Task: estimate the r2SCAN on r2SCAN+rVV10 geometries result for a Ti atom (in Cl3Ti; bonded to 3 Cl, and to S of the surface) of the adsorbed product of the step S-H* + TiCl4 → S-TiCl3* + HCl on zinc-blende ZnS(110), with one H2S for each top Zn, a third of them split into SH and H (coverage 0.82 per nm²) (remark: the surface is metastable, as it has a lower form; the product may have lower forms).
Answer: Bader atomic charge q(Ti) in the electronic ground state 1.90 e